Computed values

Crystal & Case & Functional & Remark & Result \\
\hline
ZrCp(NMe2)3 adsorbed on bare monoclinic HfO2(-111) & not dissociated, surface concentration 0.76E14 cm-2 & HSE06-D3//r2SCAN+rVV10 & not checked against measurements & adsorbate binding energy E$_{b}$ (more negative = stronger binding) -3.30 eV \\
dicobalt hexacarbonyl tert-butylacetylene adsorbed on dried amorphous SiO2, with strained, exposed Si and 1.4 free OH per nm² & not dissociated, surface concentration 0.69E14 cm-2 & ωB97M-V//r2SCAN+rVV10 & the same calculation in r2SCAN+rVV10 missed its lab check; one small patch, and a learned potential made the glass; the surface is metastable, as it has a lower form & adsorbate binding energy E$_{b}$ (more negative = stronger binding) -0.92 eV \\
ZrCp(NMe2)3 adsorbed on bare amorphous InGaZnO4 & not dissociated, surface concentration 0.86E14 cm-2 & HSE06-D3//r2SCAN+rVV10 & not checked against measurements; one small patch, and a learned potential made the glass; at best metastable, as a reacted form is lower in r2SCAN+rVV10 & adsorbate binding energy E$_{b}$ (more negative = stronger binding) -3.61 eV \\
1,3-dimethylimidazol-2-ylidene adsorbed on bare β-Mo2N(001) & not dissociated, surface concentration 0.69E14 cm-2 & r2SCAN+rVV10 & this method missed its lab check; the surface is metastable, as it has a lower form & adsorbate binding energy E$_{b}$ (more negative = stronger binding) -2.79 eV \\
C$_{2}$H$_{4}$ adsorbate on OH/NH-terminated β-Si$_{3}$N$_{4}$(0001) (6.0 OH nm⁻², 6.0 NH nm⁻²) & not dissociated, surface concentration 0.67E14 cm-2 & ωB97M-V//r2SCAN+rVV10 & not checked against measurements; the surface is metastable, as it has a lower form & adsorbate binding energy E$_{b}$ (more negative = stronger binding) -0.30 eV \\
adsorbed HF on Si(111):Cl with every surface Si site bearing one Cl & not dissociated, surface concentration 0.87E14 cm-2 & CCSD(T)-corrected RPA+rSE//r2SCAN+rVV10 & not checked against measurements & adsorbate binding energy E$_{b}$ (more negative = stronger binding) -0.12 eV \\
ZrCl4 adsorbed on bare anatase TiO2(101) & coverage 0.86 per nm², intact & RPA+rSE@PBEsol//r2SCAN+rVV10 & not checked against measurements & adsorbate binding energy E$_{b}$ (more negative = stronger binding) -3.21 eV \\
IrF$_{5}$ on the mixed aluminum/iridium-terminated IrAl (110) surface & - & RPBE//rev-vdW-DF2 & the same calculation in rev-vdW-DF2 missed its lab check; some starts fell apart, so it may be short-lived & adsorption energy ΔE$_{ads}$ (exothermic negative) -4.63 eV; E$_{form}$ (ref. Ir(s), HF(g), H$_{2}$(g)) 1.48 eV \\